Calculated properties

According to r2SCAN, ZnAu3Ag7 (P3m1, No. 156) has a plasma frequency ωp of 5.45 eV, an rms electron group velocity at EF of 9.02 ×10⁵ m/s, a product of resistivity and mean free path of 15.9 ×10⁻¹⁶ Ω m², a smallest intraband plasma frequency of 5.38 eV, a largest principal plasma frequency of 5.60 eV and a product of resistivity and electron mean free path along the most favourable axis of 14.7 ×10⁻¹⁶ Ω m². At the r2SCAN level, Mg2Pt3Zn (Cmmm) shows a plasma frequency ωp of 6.71 eV, an rms electron group velocity at EF of 11.1 ×10⁵ m/s, a product of resistivity and mean free path of 12.8 ×10⁻¹⁶ Ω m², a smallest intraband plasma frequency of 6.14 eV, a largest principal plasma frequency of 7.67 eV and a product of resistivity and electron mean free path along the most favourable axis of 9.78 ×10⁻¹⁶ Ω m². At the r2SCAN level, Pd4AgB (Immm) shows a plasma frequency ωp of 4.14 eV, an rms electron group velocity at EF of 5.64 ×10⁵ m/s, a product of resistivity and mean free path of 17.0 ×10⁻¹⁶ Ω m², a smallest intraband plasma frequency of 4.05 eV, a largest principal plasma frequency of 4.23 eV and a product of resistivity and electron mean free path along the most favourable axis of 16.4 ×10⁻¹⁶ Ω m². According to r2SCAN, NbPt2Ge (Pmma, No. 51) has a plasma frequency ωp of 4.30 eV, an rms electron group velocity at EF of 4.51 ×10⁵ m/s, a product of resistivity and mean free path of 13.4 ×10⁻¹⁶ Ω m², a smallest intraband plasma frequency of 3.39 eV, a largest principal plasma frequency of 4.97 eV and a product of resistivity and electron mean free path along the most favourable axis of 10.0 ×10⁻¹⁶ Ω m². At the r2SCAN level, AgTi6Sb2 (P-62m, No. 189) shows a plasma frequency ωp of 2.38 eV, an rms electron group velocity at EF of 2.35 ×10⁵ m/s, a product of resistivity and mean free path of 21.6 ×10⁻¹⁶ Ω m², a smallest intraband plasma frequency of 1.35 eV, a largest principal plasma frequency of 3.66 eV and a product of resistivity and electron mean free path along the most favourable axis of 9.68 ×10⁻¹⁶ Ω m². According to r2SCAN, Al2AuSr (Cmcm, No. 63) has a plasma frequency ωp of 3.39 eV, an rms electron group velocity at EF of 4.25 ×10⁵ m/s, a product of resistivity and mean free path of 19.9 ×10⁻¹⁶ Ω m², a smallest intraband plasma frequency of 2.37 eV, a largest principal plasma frequency of 4.50 eV and a product of resistivity and electron mean free path along the most favourable axis of 11.9 ×10⁻¹⁶ Ω m². At the r2SCAN+rVV10 level, Pt2NbSe3 (P21/m, No. 11) shows a plasma frequency ωp of 2.37 eV, an rms electron group velocity at EF of 3.49 ×10⁵ m/s, a product of resistivity and mean free path of 31.9 ×10⁻¹⁶ Ω m², a smallest intraband plasma frequency of 1.13 eV, a largest principal plasma frequency of 3.23 eV and a product of resistivity and electron mean free path along the most favourable axis of 18.0 ×10⁻¹⁶ Ω m². At the r2SCAN level, ZnBaGe (P63/mmc, No. 194) shows a plasma frequency ωp of 1.54 eV, an rms electron group velocity at EF of 3.56 ×10⁵ m/s, a product of resistivity and mean free path of 84.0 ×10⁻¹⁶ Ω m², a smallest intraband plasma frequency of 0.92 eV, a largest principal plasma frequency of 1.77 eV and a product of resistivity and electron mean free path along the most favourable axis of 68.8 ×10⁻¹⁶ Ω m². According to r2SCAN, Ti4Sb2N (I4/mmm) has a plasma frequency ωp of 2.45 eV, an rms electron group velocity at EF of 2.49 ×10⁵ m/s, a product of resistivity and mean free path of 21.8 ×10⁻¹⁶ Ω m², a smallest intraband plasma frequency of 1.66 eV, a largest principal plasma frequency of 2.76 eV and a product of resistivity and electron mean free path along the most favourable axis of 17.3 ×10⁻¹⁶ Ω m². At the r2SCAN level, AuSc2Si2 (C2/m, No. 12) shows a plasma frequency ωp of 3.13 eV, an rms electron group velocity at EF of 3.60 ×10⁵ m/s, a product of resistivity and mean free path of 19.9 ×10⁻¹⁶ Ω m², a smallest intraband plasma frequency of 2.37 eV, a largest principal plasma frequency of 3.85 eV and a product of resistivity and electron mean free path along the most favourable axis of 13.6 ×10⁻¹⁶ Ω m². At the r2SCAN level, Al3Au8Sr3 (C2/m, No. 12) shows a plasma frequency ωp of 3.89 eV, an rms electron group velocity at EF of 5.66 ×10⁵ m/s, a product of resistivity and mean free path of 20.3 ×10⁻¹⁶ Ω m², a smallest intraband plasma frequency of 3.18 eV, a largest principal plasma frequency of 4.72 eV and a product of resistivity and electron mean free path along the most favourable axis of 14.2 ×10⁻¹⁶ Ω m². According to r2SCAN, YGe2 (Cmmm, No. 65) has a plasma frequency ωp of 3.62 eV, an rms electron group velocity at EF of 6.16 ×10⁵ m/s, a product of resistivity and mean free path of 25.4 ×10⁻¹⁶ Ω m², a smallest intraband plasma frequency of 2.84 eV, a largest principal plasma frequency of 4.15 eV and a product of resistivity and electron mean free path along the most favourable axis of 20.3 ×10⁻¹⁶ Ω m². According to r2SCAN, Cu2Ge (P-62m, No. 189) has a plasma frequency ωp of 5.90 eV, an rms electron group velocity at EF of 8.03 ×10⁵ m/s, a product of resistivity and mean free path of 12.1 ×10⁻¹⁶ Ω m², a smallest intraband plasma frequency of 5.62 eV, a largest principal plasma frequency of 6.44 eV and a product of resistivity and electron mean free path along the most favourable axis of 10.3 ×10⁻¹⁶ Ω m². According to r2SCAN, Zn2V5C3 (R-3m, No. 166) has a plasma frequency ωp of 2.27 eV, an rms electron group velocity at EF of 2.15 ×10⁵ m/s, a product of resistivity and mean free path of 22.8 ×10⁻¹⁶ Ω m², a smallest intraband plasma frequency of 1.72 eV, a largest principal plasma frequency of 2.50 eV and a product of resistivity and electron mean free path along the most favourable axis of 18.8 ×10⁻¹⁶ Ω m². According to r2SCAN, Cu6Se2S (C2/m, No. 12) has a plasma frequency ωp of 0.77 eV, an rms electron group velocity at EF of 1.81 ×10⁵ m/s, a product of resistivity and mean free path of 167 ×10⁻¹⁶ Ω m², a smallest intraband plasma frequency of 0.39 eV, a largest principal plasma frequency of 1.16 eV and a product of resistivity and electron mean free path along the most favourable axis of 77.4 ×10⁻¹⁶ Ω m². According to r2SCAN+rVV10, YTe (P-6m2) has a plasma frequency ωp of 2.46 eV, an rms electron group velocity at EF of 4.87 ×10⁵ m/s, a product of resistivity and mean free path of 41.0 ×10⁻¹⁶ Ω m², a smallest intraband plasma frequency of 2.36 eV, a largest principal plasma frequency of 2.64 eV and a product of resistivity and electron mean free path along the most favourable axis of 35.1 ×10⁻¹⁶ Ω m². At the r2SCAN level, CuPdLaSb2 (P4/nmm, No. 129) shows a plasma frequency ωp of 4.05 eV, an rms electron group velocity at EF of 5.44 ×10⁵ m/s, a product of resistivity and mean free path of 18.8 ×10⁻¹⁶ Ω m², a smallest intraband plasma frequency of 2.95 eV, a largest principal plasma frequency of 4.51 eV and a product of resistivity and electron mean free path along the most favourable axis of 15.9 ×10⁻¹⁶ Ω m². At the r2SCAN level, Co3CrTi4 (P4/mmm, No. 123) shows a plasma frequency ωp of 3.58 eV, an rms electron group velocity at EF of 3.53 ×10⁵ m/s, a product of resistivity and mean free path of 14.3 ×10⁻¹⁶ Ω m², a smallest intraband plasma frequency of 2.64 eV, a largest principal plasma frequency of 3.97 eV and a product of resistivity and electron mean free path along the most favourable axis of 11.6 ×10⁻¹⁶ Ω m². According to r2SCAN, V5Si (Cmmm, No. 65) has a plasma frequency ωp of 3.71 eV, an rms electron group velocity at EF of 2.76 ×10⁵ m/s, a product of resistivity and mean free path of 10.6 ×10⁻¹⁶ Ω m², a smallest intraband plasma frequency of 3.50 eV, a largest principal plasma frequency of 3.87 eV and a product of resistivity and electron mean free path along the most favourable axis of 10.0 ×10⁻¹⁶ Ω m². At the r2SCAN level, Ir6NiMn (P4/mmm, No. 123) shows a plasma frequency ωp of 5.96 eV, an rms electron group velocity at EF of 4.63 ×10⁵ m/s, a product of resistivity and mean free path of 7.24 ×10⁻¹⁶ Ω m², a smallest intraband plasma frequency of 5.79 eV, a largest principal plasma frequency of 6.04 eV and a product of resistivity and electron mean free path along the most favourable axis of 7.11 ×10⁻¹⁶ Ω m². According to r2SCAN, Al7C3N3 (P63mc, No. 186) has a plasma frequency ωp of 1.48 eV, an rms electron group velocity at EF of 3.02 ×10⁵ m/s, a product of resistivity and mean free path of 80.1 ×10⁻¹⁶ Ω m², a smallest intraband plasma frequency of 0.12 eV, a largest principal plasma frequency of 1.81 eV and a product of resistivity and electron mean free path along the most favourable axis of 53.5 ×10⁻¹⁶ Ω m². According to r2SCAN, Sc4PdAgZn2 (R-3m) has a plasma frequency ωp of 4.76 eV, an rms electron group velocity at EF of 5.12 ×10⁵ m/s, a product of resistivity and mean free path of 11.4 ×10⁻¹⁶ Ω m², a smallest intraband plasma frequency of 4.68 eV, a largest principal plasma frequency of 4.80 eV and a product of resistivity and electron mean free path along the most favourable axis of 11.3 ×10⁻¹⁶ Ω m². At the r2SCAN level, TiMnCo (Imma) shows a plasma frequency ωp of 3.32 eV, an rms electron group velocity at EF of 3.31 ×10⁵ m/s, a product of resistivity and mean free path of 16.4 ×10⁻¹⁶ Ω m², a smallest intraband plasma frequency of 3.02 eV, a largest principal plasma frequency of 3.58 eV and a product of resistivity and electron mean free path along the most favourable axis of 14.5 ×10⁻¹⁶ Ω m². At the r2SCAN level, Ga12NiLu4 (Im-3m, No. 229) shows a plasma frequency ωp of 3.27 eV, an rms electron group velocity at EF of 6.45 ×10⁵ m/s and a product of resistivity and mean free path of 32.2 ×10⁻¹⁶ Ω m².